| Formula | Symmetry | Theory | Result |
|---|---|---|---|
| VNi5 | C2/m | MEAM (force field) | Voigt–Reuss–Hill shear modulus 108.7 GPa; Young's modulus (Voigt–Reuss–Hill average) 274.6 GPa; Poisson's ratio from the Hill-averaged bulk and shear moduli 0.263; longitudinal acoustic velocity (polycrystalline average) 6.432 km/s; polycrystalline shear wave velocity 3.648 km/s; Debye temperature (elastic) 532.5 K |
| LaYCo2 | Amm2 | PET-OMat-S (machine-learned potential) | Voigt–Reuss–Hill shear modulus 14.68 GPa; Young's modulus (Voigt–Reuss–Hill average) 39.21 GPa; Poisson's ratio from the Hill-averaged bulk and shear moduli 0.335; longitudinal acoustic velocity (polycrystalline average) 2.982 km/s; polycrystalline shear wave velocity 1.484 km/s; Debye temperature (elastic) 178.2 K |
| ordered Hg$_{0.75}$Zn$_{0.25}$Se | I-42m, #121 | PBEsol | Voigt–Reuss–Hill shear modulus 17.13 GPa; Young's modulus (Voigt–Reuss–Hill average) 46.53 GPa; elastic constant C$_{11}$ 67.46 GPa; elastic constant C$_{12}$ 48.21 GPa; elastic constant C$_{13}$ 48.17 GPa; elastic constant C$_{33}$ 67.18 GPa |
| HfTaNb6 | Amm2 | PET-OMat-S (machine-learned potential) | Voigt–Reuss–Hill shear modulus 21.12 GPa; Young's modulus (Voigt–Reuss–Hill average) 60.60 GPa; Poisson's ratio from the Hill-averaged bulk and shear moduli 0.434 |
| ordered In$_{0.75}$Ga$_{0.25}$Te$_{0.5}$Se$_{0.5}$ | Pm, #6 | rVV10 | Voigt–Reuss–Hill shear modulus 12.80 GPa; Young's modulus (Voigt–Reuss–Hill average) 32.75 GPa; Poisson's ratio from the Hill-averaged bulk and shear moduli 0.280 |
| Nb2Cr3Si | P63/mmc | PET-OMat-S (machine-learned potential) | Voigt–Reuss–Hill shear modulus 104.3 GPa; Young's modulus (Voigt–Reuss–Hill average) 270.1 GPa; elastic constant C$_{11}$ 358.2 GPa; elastic constant C$_{12}$ 147.2 GPa; elastic constant C$_{13}$ 144.1 GPa; elastic constant C$_{33}$ 389.3 GPa |
| manganese titanium vanadium sulfide MnTiVS$_{4}$ | Cm, #8 | PET-OMat-S (machine-learned potential) | Voigt–Reuss–Hill shear modulus 56.05 GPa; Young's modulus (Voigt–Reuss–Hill average) 119.1 GPa; Poisson's ratio from the Hill-averaged bulk and shear moduli 0.063; longitudinal acoustic velocity (polycrystalline average) 5.318 km/s; polycrystalline shear wave velocity 3.632 km/s; Debye temperature (elastic) 470.1 K |
| intermetallic MnNiFe$_{6}$Co$_{6}$ | Amm2, #38 | MACE-MPA-0 (machine-learned potential) | Voigt–Reuss–Hill shear modulus 68.48 GPa; Young's modulus (Voigt–Reuss–Hill average) 182.8 GPa; highest Γ-point phonon frequency of the simulation cell 287.6 1/cm; E$_{mix}$ (ref. MnFe$_{3}$Co$_{3}$ and NiFe$_{3}$Co$_{3}$, both Fmm2) -13.40 meV atom⁻¹; Poisson's ratio from the Hill-averaged bulk and shear moduli 0.334; longitudinal acoustic velocity (polycrystalline average) 5.798 km/s |
| intermetallic Ti$_{4}$Fe | I4/m, #87 | EAM (force field) | Voigt–Reuss–Hill shear modulus 26.18 GPa; Young's modulus (Voigt–Reuss–Hill average) 73.12 GPa; elastic constant C$_{11}$ 172.6 GPa; elastic constant C$_{12}$ 63.02 GPa; elastic constant C$_{13}$ 114.6 GPa; elastic constant C$_{33}$ 134.3 GPa |
| cesium calcium fluoride Cs$_{4}$CaF$_{5}$ | I4/m, #87 | SevenNet-l3i5 (machine-learned potential) | Voigt–Reuss–Hill shear modulus 6.08 GPa; Young's modulus (Voigt–Reuss–Hill average) 16.04 GPa; elastic constant C$_{11}$ 22.01 GPa; elastic constant C$_{12}$ 8.84 GPa; elastic constant C$_{13}$ 10.71 GPa; elastic constant C$_{33}$ 30.44 GPa |
| Ti8Cd3Cu | C2/m | PET-MAD-S 1.6 (machine-learned potential) | Voigt–Reuss–Hill shear modulus 43.47 GPa; Young's modulus (Voigt–Reuss–Hill average) 114.0 GPa; highest Γ-point phonon frequency of the simulation cell 278.4 1/cm; Poisson's ratio from the Hill-averaged bulk and shear moduli 0.311; longitudinal acoustic velocity (polycrystalline average) 5.047 km/s; polycrystalline shear wave velocity 2.641 km/s |
| MgBeCd2Te4 | Cm | PET-OMat-S (machine-learned potential) | Voigt–Reuss–Hill shear modulus 15.84 GPa; Young's modulus (Voigt–Reuss–Hill average) 41.73 GPa; Poisson's ratio from the Hill-averaged bulk and shear moduli 0.317; longitudinal acoustic velocity (polycrystalline average) 3.453 km/s; polycrystalline shear wave velocity 1.786 km/s; Debye temperature (elastic) 187.2 K |